DFT results

Q: What does r²SCAN+U give for MnTiF6 [Fm-3m]?
A: The calculated minimum direct energy gap is 2.86 eV.